DFT results

According to r2SCAN+rVV10, Hg3Tl2S4 (Ibam, No. 72) (spin polarization neglected) has a density of 8.16 g/cm³ and a cohesive energy of 2.42 eV/atom.

At the r2SCAN+rVV10 level, Ca3PI3 (Pm-3m) shows a density of 3.81 g/cm³, an energy above competing phases of 120 meV/atom and a cohesive energy of 3.72 eV/atom.

According to r²SCAN, AuKO2 (Cmcm, No. 63) has a density of 5.84 g/cm³, an energy above competing phases of 6 meV/atom and a cohesive energy of 3.39 eV/atom. Measurements on AuKO2 (Pmmm) find a density of 7.06 g/cm³ (X-ray powder diffraction).

According to r²SCAN, Sm5Ge3C (P63/mcm, No. 193) has a density of 7.46 g/cm³, an energy above competing phases of 64 meV/atom and a states at Fermi level of 0.85 per eV per atom.

According to r²SCAN, AlTlF4 (C2/c, No. 15) has a density of 6.25 g/cm³, an energy above competing phases of -23 meV/atom and a cohesive energy of 4.79 eV/atom. Experiment gives AlTlF4 (tetragonal, P4/mmm) a density of 6.09 g/cm³.

According to r2SCAN+rVV10, Bi3O4Br (P4/mmm, No. 123) has a density of 8.94 g/cm³, an energy above competing phases of -7 meV/atom and a cohesive energy of 3.89 eV/atom.

At the r²SCAN level, Re7Zr4Si6 (Im-3m, No. 229) (spin polarization neglected) shows a density of 11.39 g/cm³, a cohesive energy of 6.61 eV/atom and a states at Fermi level of 0.75 per eV per atom.

At the r2SCAN+U level, double perovskite UCoSr2O6 shows a density of 6.82 g/cm³ and an energy above competing phases of 10 meV/atom.

At the r²SCAN level, Cr2Mn2NiSe6 (R3, No. 146) shows a density of 5.87 g/cm³, an energy above competing phases of 56 meV/atom and a cohesive energy of 3.77 eV/atom.

At the r2SCAN+U level, Ti3Mn3Ni2O12 (R3, No. 146) shows a density of 4.97 g/cm³ and an energy above competing phases of 20 meV/atom.

At the r²SCAN level, Fe3Nb2Si (P63/mmc, No. 194) shows a density of 7.89 g/cm³, an energy above competing phases of -13 meV/atom, a cohesive energy of 5.60 eV/atom and a states at Fermi level of 0.94 per eV per atom.

According to r²SCAN, RbFeC3N3 (R3m, No. 160) has a density of 2.96 g/cm³, an energy above competing phases of 31 meV/atom and a cohesive energy of 5.51 eV/atom.